Simulation summary

Task: estimate the DFT (r2SCAN) result for the Ni-Ga compound Ni3Ga (Pm-3m).
Answer: frequency of the lowest Γ-point optical mode (negative values denote imaginary frequencies) 183.5 1/cm

Task: estimate the PET-OMat-S (machine-learned potential) result for the Ca-Ag-Ga compound Ca2Ag3Ga3 (Pm).
Answer: frequency of the lowest Γ-point optical mode (negative values denote imaginary frequencies) 42.61 1/cm

Task: estimate the DFT (r2SCAN) result for the barium tin nitride BaSnN3 (Pm-3m) (at 3 GPa).
Answer: frequency of the lowest Γ-point optical mode (negative values denote imaginary frequencies) 131.4 1/cm

Q: What does SevenNet-l3i5 (machine-learned potential) give for Hg2SSe (P3m1)?
A: The frequency of the lowest Γ-point optical mode (negative values denote imaginary frequencies) is 19.91 1/cm.

Task: estimate the CHGNet 0.3.0 (machine-learned potential) result for wurtzite AlAs.
Answer: frequency of the lowest Γ-point optical mode (negative values denote imaginary frequencies) 61.63 1/cm

Task: estimate the DFT (PBEsol) result for the indium nitride InN.
Answer: frequency of the lowest Γ-point optical mode (negative values denote imaginary frequencies) 83.67 1/cm

Q: What does RPBE+D3 give for the cadmium chloride CdCl2 (R-3m)?
A: The frequency of the lowest Γ-point optical mode (negative values denote imaginary frequencies) is 110.9 1/cm, the relative permittivity ε_r (electronic contribution, averaged over directions) is 3.320, the static refractive index n(0) averaged over directions is 1.822 and the birefringence (n_e − n_o) is -0.176.
Measurements on CdCl2 (R-3m) find a refractive index of 1.714 (at 589 nm, least principal value).

Task: estimate the DFT (LDA) result for fluorite-type SrF2 (-2% biaxial strain in the (110) plane).
Answer: frequency of the lowest Γ-point optical mode (negative values denote imaginary frequencies) 239.2 1/cm

Q: What does CHGNet 0.3.0 (machine-learned potential) give for InGaZnO4 (R3m)?
A: The frequency of the lowest Γ-point optical mode (negative values denote imaginary frequencies) is 80.40 1/cm.

Task: estimate the MACE-MPA-0 (machine-learned potential) result for Ta2VCN2 (Pm).
Answer: frequency of the lowest Γ-point optical mode (negative values denote imaginary frequencies) 84.63 1/cm

Q: What does PET-OMAD-S+D3(BJ) (machine-learned potential) give for W4Se5Te3 (Cm)?
A: The frequency of the lowest Γ-point optical mode (negative values denote imaginary frequencies) is 29.42 1/cm.

Task: estimate the DFT (PBE) result for the Sn-Au-In compound Sn2AuIn (Fm-3m).
Answer: frequency of the lowest Γ-point optical mode (negative values denote imaginary frequencies) 38.71 1/cm

Task: estimate the DFT (PBE) result for TeSe5 (C2) (at 4.5 GPa).
Answer: frequency of the lowest Γ-point optical mode (negative values denote imaginary frequencies) 48.74 1/cm

Task: estimate the SevenNet-l3i5 (machine-learned potential) result for TiNiAl2 (P3m1).
Answer: frequency of the lowest Γ-point optical mode (negative values denote imaginary frequencies) 116.7 1/cm

Task: estimate the PET-OMat-S (machine-learned potential) result for SnGeSi6 (P-42m) (+1.5% uniaxial strain along [110]).
Answer: frequency of the lowest Γ-point optical mode (negative values denote imaginary frequencies) 82.45 1/cm

Task: estimate the DFT (r2SCAN) result for SnGeO4 (Cmmm).
Answer: frequency of the lowest Γ-point optical mode (negative values denote imaginary frequencies) 133.3 1/cm

Q: What does DFT (PBEsol) give for SiGe (P-3m1) (+2.4% biaxial strain in the (0001) plane)?
A: The frequency of the lowest Γ-point optical mode (negative values denote imaginary frequencies) is 53.44 1/cm.

Q: What does DFT (PBEsol) give for CsHClF (Ima2) (-1% biaxial strain in the (010) plane)?
A: The frequency of the lowest Γ-point optical mode (negative values denote imaginary frequencies) is 37.03 1/cm, the relative permittivity ε_r (electronic contribution, averaged over directions) is 2.390 and the static refractive index n(0) averaged over directions is 1.546.

Task: estimate the PET-OMat-S (machine-learned potential) result for InGaPAs (R3m) (+0.5% biaxial strain in the (0001) plane).
Answer: frequency of the lowest Γ-point optical mode (negative values denote imaginary frequencies) 53.78 1/cm

Task: estimate the PBE+D3(BJ) result for In2SbAs (P3m1).
Answer: frequency of the lowest Γ-point optical mode (negative values denote imaginary frequencies) 31.11 1/cm

Q: What does rigid-ion Morse (force field) give for the cobalt aluminum oxide CoAl2O4 (Fd-3m) (+1.2% biaxial strain in the (001) plane)?
A: The frequency of the lowest Γ-point optical mode (negative values denote imaginary frequencies) is 186.8 1/cm.

Q: What does MACE-MPA-0+D3(BJ) (machine-learned potential) give for Ga2AlP3 (P3m1) (+2.4% biaxial strain in the (0001) plane)?
A: The frequency of the lowest Γ-point optical mode (negative values denote imaginary frequencies) is 49.69 1/cm.

Q: What does DFT (PBE) give for the magnesium zinc oxide Mg2ZnO3 (Immm) (-1% biaxial strain in the (010) plane)?
A: The frequency of the lowest Γ-point optical mode (negative values denote imaginary frequencies) is 161.2 1/cm and the relative permittivity ε_r (electronic contribution, averaged over directions) is 3.782.

Task: estimate the MACE-MPA-0 (machine-learned potential) result for hexagonal close-packed La.
Answer: frequency of the lowest Γ-point optical mode (negative values denote imaginary frequencies) 28.62 1/cm